Calculated properties

MgCrF6 in R-3, at 600 K; r2SCAN+U; lattice thermal conductivity (a) 3.0 W/(m K); lattice thermal conductivity (b) 3.0 W/(m K); lattice thermal conductivity (c) 3.9 W/(m K)
Er(SeO3)F in P21/c, at 300 K; r²SCAN; lattice thermal conductivity (a) 3.4 W/(m K); lattice thermal conductivity (b) 2.6 W/(m K); lattice thermal conductivity (c) 2.6 W/(m K)